O vacancy with 2 N in place of 2 O beside it near the interface of amorphous Al2O3 on amorphous InGaZnO4, at a depth of 0.6 Å in amorphous Al2O3 from interface 1
functional: TASK
remark: one site in one model; a metastable level in HSE06; a nearby site is lower; a lower state of another sort isn't counted; the defect moves or rebonds away from this site; includes a wider rearrangement of the stack; the same calculation in HSE06 missed its lab check
defect level (+4/+3) above E_V of a-InGaZnO4: 1.77 eV

an O vacancy with added Se near the interface of amorphous SiO2 on amorphous InGaZnO4 (model 2), 1.2 Å into the amorphous InGaZnO4 from interface 1
functional: HISS
remark: one site in one model; its depth differs with its charge; the same calculation in HSE06 missed its lab check
defect level (+2/0) above E_V of a-InGaZnO4: 2.15 eV